Computed values

an O vacancy with 2 N in place of 2 O beside it near the interface of amorphous Al2O3 on amorphous InGaZnO4, 0.6 Å into the amorphous Al2O3 from interface 1 by HISS (remark: one site in one model; a lower structure may be missing; involves a charge at which two N have bonded as N2 or its anion; includes a wider rearrangement of the stack; an unsure charge correction; not checked against measurements) -> passivation reaction energy (negative if exothermic) exchanging atoms with N2 molecules and O2 molecules, Fermi level at mid-gap of amorphous InGaZnO4 4.11 eV
O vacancy with 2 N in place of 2 O beside it near the interface of amorphous Al2O3 on monolayer MoS2, d_int = 1.5 Å (in a-Al2O3, from interface #1) by HSE06+D3(BJ) (remark: one site in one model; includes a wider rearrangement of the stack; a lower structure may be missing; not checked against measurements) -> passivation reaction energy (negative if exothermic) exchanging atoms with N2 molecules and O2 molecules (Fermi level at mid-gap of monolayer MoS2) 9.28 eV
an O vacancy with 2 N in place of 2 O beside it near the interface of amorphous SiO2 on amorphous InGaZnO4, 6.4 Å into the amorphous InGaZnO4 from interface 1 by HISS (remark: one site in one model; a nearby site is lower; a lower state of another sort isn't counted; a lower structure may be missing; the defect moves or rebonds away from this site; an unsure charge correction; not checked against measurements) -> passivation reaction energy (negative if exothermic) exchanging atoms with N2 molecules and O2 molecules, Fermi level at mid-gap of amorphous InGaZnO4 3.41 eV